Simulation summary

As7B6Sc (space group No. 146); DFT (r2SCAN); directionally averaged hole effective mass (harmonic mean) 0.364 m0; arithmetic mean of the Voigt and Reuss shear moduli 58.72 GPa; polycrystalline Young's modulus (Hill) 150.1 GPa; elastic stiffness coefficient c11 183.3 GPa; elastic stiffness coefficient c12 66.39 GPa
Bi2Sb2STe5 (space group R3m), +2% uniaxial strain along [11-20], other dimensions held; r²SCAN+D3(BJ); directionally averaged hole effective mass (harmonic mean) 0.461 m0; strain-induced change in total energy 2.906 meV atom⁻¹; σ_uniaxial (tensile > 0) 1.453 GPa
HNaSe (space group No. 11); DFT-PBEsol; directionally averaged hole effective mass (harmonic mean) 0.566 m0; arithmetic mean of the Voigt and Reuss shear moduli 7.19 GPa; polycrystalline Young's modulus (Hill) 19.27 GPa; polycrystalline Poisson's ratio ν (Hill average) 0.340; longitudinal wave speed cL in a polycrystal 3.126 km s⁻¹
TiRuAl2 (space group F-43m), +2.25% biaxial strain in the (111) plane; MVS; directionally averaged hole effective mass (harmonic mean) 0.621 m0